Calculations on the intermediate in the aqueous cleavage of the Si-O bond of Si(CH3)3-OSiH3 (a cluster model of a low-k organosilicate) by NH3 (3 further explicit waters, etchant at 1 mol/L, associative path; at this point: adduct) with B3LYP-D4/C-PCM yield a Si-O distance (bond to the leaving group) of 1.804 Å, a Si-N distance (new bond) of 2.326 Å and an angle between the new bond and the bond to the leaving group of 180 degrees.
With r2SCAN+rVV10, we obtain for CoCp2 adsorbed on bare rutile SnO2(110) (not dissociated, surface concentration 0.78E14 cm-2) (remark: a self-trapped state could be lower; the gap nearly closes, so it's sensitive to the cell and method) a net Bader charge on the adsorbate of 0.87 e, a vacuum level shift on adsorption of -3.21 eV and a magnitude of the adsorbate's Hirshfeld spin moment of 0.00 μB.
With r2SCAN meta-GGA, we obtain for an In atom (neighbours O at 2.08, 2.11, 2.16, 2.17 and 2.30 Å; nearest metal In at 3.33 Å; 2.34 Å from the defect) at an O vacancy (charge +1; the missing O was bonded to 3 In; nearest metals In at 2.1 Å, In at 2.3 Å, In at 2.4 Å, In at 2.8 Å and Ga at 3.7 Å) in amorphous In-Ga mixed oxide with a molar In-to-Ga ratio of 3:1 (remark: not checked against measurements; a learned potential made the glass; it may ionize in a larger cell; this method's Ga and In couplings were 30 to 70% too small in two measured radicals; the isotropic part lacks core polarization; this form is never the stable one in HSE06) an isotropic ¹¹⁵In hyperfine coupling of 638 MHz, a principal ¹¹⁵In hyperfine value (smallest in size) of 614 MHz, a principal ¹¹⁵In hyperfine value (middle in size) of 618 MHz and a principal ¹¹⁵In hyperfine value (largest in size) of 683 MHz.
With r2SCAN meta-GGA, we obtain for Nd-doped m-ZrO<sub>2</sub> (P21/c), 6.25 cat% Nd, with 1.56% compensating O vacancies (cell and ions relaxed to zero stress, single Zr<sub>30</sub>Nd<sub>2</sub>O<sub>63</sub> SQS cell) a mean static permittivity (at fixed strain) of 20.6, a lowest principal static permittivity (at fixed strain) of 17.1, a middle principal static permittivity (at fixed strain) of 21.6 and a highest principal static permittivity (at fixed strain) of 23.0.
Calculations on nitrogen replacing oxygen neighboring an indium vacancy defect (N<sub>O</sub>–Vac<sub>In</sub>) in monoclinic indium gallium zinc oxide (P2/m) (Ga and Zn ordered in rows, charge 0, spin 1, on the In site with 6 O at a mean 2.19 Å and the O site with 1 Ga and 3 In at a mean 2.15 Å, about C1 symmetry, nucleus: O with 1 Zn at 2.02 Å and 3 In at 2.13 to 2.17 Å, 2.97 Å from the atom with the most spin) with HSE06 hybrid DFT yield a principal ¹⁷O hyperfine value (smallest in size) of -5.00 MHz, a principal ¹⁷O hyperfine value (middle in size) of -6.95 MHz, a principal ¹⁷O hyperfine value (largest in size) of -11.4 MHz and a core-polarization part of the isotropic ¹⁷O hyperfine coupling of 2.09 MHz.
With r2SCAN meta-GGA, we obtain for polar Pca2₁ orthorhombic HfO<sub>2</sub> ((101) growth plane, -3% biaxial strain) (remark: not checked against measurements) a lattice constant a of 5.246 Å, a lattice constant b of 4.879 Å and a lattice constant c of 5.055 Å.
Calculations on a free-standing (101) film of 5 cation layers cut from tetragonal (P42/nmc) ZrO2 (indexed on a 3.6 × 3.6 × 5.2 Å cell, with 4 H2O taken up on each face per 45 Å² cell) with r2SCAN+rVV10 (remark: not checked against measurements) yield a mean bond length in cation layer 1 (counted from the surface, mean of both faces) of 2.131 Å, a mean bond length in cation layer 2 (counted from the surface, mean of both faces) of 2.152 Å and a mean bond length in cation layer 3 (counted from the surface, mean of both faces) of 2.152 Å.
Calculations on wurtzite GaN with Ca on 16.7% of the cation sites and Si on 16.7% of the cation sites (stress-free, one quasi-random Ga32Ca8Si8N48 cell, uniform polarization reversal through the layered hexagonal structure) with r2SCAN+rVV10 yield a mean travel of the anions relative to the cations of 1.250 Å and an effective charge of an anion over its travel of -3.00 e.
With DD-RSH-CAM, we obtain for a sodium interstitial (Na<sub>i</sub>) in monoclinic arsenic(III) selenide (P2<sub>1</sub>/c) (remark: the carriers may be the host's own; a lower state may be missing; a further charge may be stable; this method missed its lab check) an only stable charge of 1 e.
With ωB97M-V//ωB97X-D3(BJ), we obtain for gaseous IrOBr4 (name: tetrabromooxoiridium) a change in the anion's energy on relaxing from the neutral's geometry of -0.67 eV.
With r2SCAN+rVV10//rev-vdW-DF2, we obtain for PH(ads) on Rh(111) (remark: the same calculation in rev-vdW-DF2 missed its lab check; the slab's lower magnetic state isn't used) a formation energy (against PH3(g) and H2(g)) of -2.46 eV.
With r2SCAN ΔSCF on r2SCAN+rVV10 geometries, we obtain for an F atom (bonded to Ru of the surface; one of 2 alike) of reacted F2 (split into 2 × F (on Ru)) on Ru(0001) with a quarter monolayer of atomic oxygen adsorbed at hcp hollows in a (2×2) arrangement (coverage 0.99 × 10¹⁴ cm⁻²) (remark: not checked against measurements; other products may be lower) a core-level F 1s binding-energy shift (relative to F bonded to F in gaseous F2, after adding the adsorbate-free surface's work function) of -9.57 eV, an initial-state part of the F 1s shift (relative to F bonded to F in gaseous F2, after adding the adsorbate-free surface's work function) of -4.37 eV and a final-state (screening) part of the F 1s shift (relative to F bonded to F in gaseous F2, after adding the adsorbate-free surface's work function) of -5.20 eV.
With a collision-limit estimate on ωB97M-V//PBE0-D3(BJ), we obtain for the gas-phase reaction W(OMe)6 → W(OMe)5 + OMe (remark: not checked against measurements) a log10 of an upper bound on the high-pressure rate constant in s⁻¹ (200 °C) of -13.3, a log10 of an upper bound on the high-pressure rate constant in s⁻¹ (300 °C) of -7.5 and a log10 of an upper bound on the high-pressure rate constant in s⁻¹ (400 °C) of -3.4.
With scalar-relativistic r2SCAN, we obtain for a free pair of neutral arsenic and strontium atoms (best candidate found for the electronic ground state) a highest occupied orbital energy (1.3 Å apart) of -3.00 eV, a highest occupied orbital energy (1.4 Å apart) of -3.03 eV, a highest occupied orbital energy (1.5 Å apart) of -3.06 eV, a highest occupied orbital energy (1.6 Å apart) of -3.08 eV, a highest occupied orbital energy (1.8 Å apart) of -3.24 eV and a highest occupied orbital energy (2 Å apart) of -3.74 eV.
With r2SCAN + T-matrix and Boltzmann transport, we obtain for a hydrogen interstitial (H<sub>i</sub>) in wurtzite gallium(III) nitride (+1 charge state, 1 × 10²⁰ defects per cm³, excluding scattering by free carriers, isotropic average) (remark: this method missed its lab check on dopants that give free carriers; the defect's scattering is probably a little low; rough, as an atom is too loosely held to be harmonic) a lattice thermal conductivity at 300 K (with only the defect's force-constant change, as if it had no mass) of 102 W/(m K).
With rev-vdW-DF2, we obtain for the band of the wag of AsH2 bonded to Si (one mode per cell) at the reacting site after the step AsH3(g) → AsH2* + H* (at the two atoms of one dimer (bare Si and bare Ge)) on pristine Si(001)(2×1) (2.4 nm² surface cell) (remark: not checked against measurements; the product may have lower forms) an infrared intensity (per cell, field normal to the surface) of 5.4 km/mol.